- TlCu3S2 (space group No. 164): r2SCAN bulk modulus B_0 23 GPa
- BN (space group P63/mmc): r2SCAN D_calc 2.21 g/cm^3, energy relative to competing phases -1220 meV atom⁻¹, energy of cohesion 6.87 eV atom⁻¹ [lab value: density 2.27 g/cm³ (hexagonal, ceramic, sintered), cohesive energy 6.6 eV per atom (hexagonal)]
- La4AuIn (space group No. 123): PBEsol bulk modulus B_0 47 GPa
- Ba2Pb (space group P63/mmc): HSE06 volume 43.4 Å^3/atom
- Ag2CuO4 (space group No. 4): r²SCAN+U ΔE_f -0.35 eV atom⁻¹
- Ca3HfSi2O9 (space group No. 14): r2SCAN ΔE_f -3.41 eV atom⁻¹
- HfSe2S (space group No. 11): r²SCAN+rVV10, without spin-orbit coupling, averaged at 300 K average effective mass of holes 1.07 mₑ
- Cu2Ag6Zn3Si2 (space group No. 217): first-order quasi-harmonic phonons in HSE06 (with r²SCAN's k-mesh correction) fraction of the positive contribution to thermal expansion canceled by modes with negative Grüneisen parameters at 300 K (HSE06) 0.00 %
- DyHS (space group No. 129): an independent-particle absorption spectrum (r²SCAN+rVV10, shifted to HSE06's gap) (remark: 4f levels left out) theoretical energy of the absorption threshold above the fundamental gap 1.25 eV, refractive-index anisotropy at 589 nm 0.096, refractive index at 589 nm 2.89
- MnHf2S4 (space group Fd-3m): r2SCAN D_calc 6.23 g/cm^3, energy relative to competing phases 54 meV atom⁻¹, energy of cohesion 5.49 eV atom⁻¹, DOS at the Fermi level 0.51 per eV per atom
- CaLa3In2(111) (space group No. 123): PBEsol surface energy σ 0.83 J/m2
- B2O3NH3 (space group No. 146): r2SCAN magnetic moment per atom 0.00 μB per atom
- GeSi3C4 (space group I-42m), temperature: 300: Boltzmann equation in the hybrid HSE06 direction-averaged lattice thermal conductivity κ_lat at 300 K from the HSE06 phonon BTE 194.77 W/(m·K), HSE06 Boltzmann-transport lattice thermal conductivity κ_l along the poorest-conducting direction at 300 K 191.34 W/(m·K), highest-to-lowest directional ratio of lattice thermal conductivity κ_l at 300 K obtained by solving the BTE with HSE06 1.03, average phonon linewidth as a percentage of frequency at 300 K from a BTE calculation at the HSE06 level 0.16 %, fractional contribution of the wave-like channel to κ_ph at T = 300 K (BTE, HSE06 force constants) 0.05 %
- K4NbO4 (space group P-421c): r2SCAN (remark: the magnetic order is undecided) magnetic moment per atom 0.05 μB per atom
- NbGaSi (space group No. 43): r2SCAN G 109 GPa, E-modulus 266 GPa
- GaAlSb2 (space group No. 115): r²SCAN+rVV10 D_calc 4.90 g/cm^3, energy relative to competing phases 4 meV atom⁻¹, energy of cohesion 3.31 eV atom⁻¹